Ta₂AsP in Imm2 was studied in HSE06, where its energy of formation equals -0.91 eV per atom.
In₂Zn₂SrBa in P3̄m1 was studied in PBEsol, where its energy of formation equals -0.34 eV per atom.
Within MACE-MPA-0 (machine-learned potential), Bi₄Au₃CuAg₄ in I4̄2m is found to have an energy of formation of 0.04 eV per atom.
Within vdW-DF-cx, MoIr2Si2 in P-3m1 is found to have an energy of formation of -0.29 eV per atom.
CsAgC2 in P4/mmm was studied in HSE06 (remark: doubtful: it includes the strain energy of another functional's geometry), where its energy of formation equals 0.33 eV per atom.
Within WC, TaRb₂SI₅ in I4mm (remark: doubtful: it includes the strain energy of another functional's geometry) is found to have an energy of formation of -1.12 eV per atom.
Sr₂BrCl₃ in P4̄m2 was studied in LDA, where its energy of formation equals -2.67 eV per atom.
NiAg₂W in P4/mmm was studied in r2SCAN+rVV10, where its energy of formation equals 0.84 eV per atom.